First-principles data

Calculations on ordered Fe4CoSn0.5Si0.5 (I4/mmm) with HSE06 yield an electronic DOS in a window of about ±0.4 eV centered on the Fermi energy of 0.320 states/eV per atom, a spin polarization ratio near the Fermi energy of -19.12 % and a maximum atom-resolved spin moment of 3.244 Bohr magnetons.